Calculated properties

crystal & space group & case & functional & remark & result \\
\hline
TiPtTe4 & P-3m1 & Al substituting for Pt, 1 in 4 & r2SCAN+D3(BJ) & - & ΔE_sub 0.24 eV \\
Cd2HgSe2Te & Cm & - & Stillinger-Weber (force field) & without LO-TO splitting & highest-frequency Γ mode without LO–TO splitting 243 cm⁻¹ \\
SrTiSi₂O₇ & Cmcm, No. 63 & substitutional iron on the silicon site (Fe_Si), 1-in-8 replacement & DD-RSH-CAM & doubtful & calculated width of the largest electronic gap close to EF 4.259 eV \\
In₄Ga₂P₃As₃ & P4̄m2, No. 115 & neutral antisite arsenic on the indium sublattice (As_In) (site 1 of 2), 24 atoms per supercell, pure elements as reference & HSE06 & doubtful: it includes the strain energy of another functional's geometry & formation enthalpy 2.24 eV \\